DFT results

Formula & Space group & Case & Method & Result \\
\hline
VMoS3Se & P3m1, No. 156 & same cell size and shape as NbMoS3Se & PBE+D3(BJ) & net magnetization 0.1 Bohr magnetons per atom \\
ordered Sn0.125Si0.375Ge0.5 & Cc, No. 9 & - & r2SCAN & total energy with respect to the Cm configuration with 42% unlike-atom pairs -5.331 meV per atom \\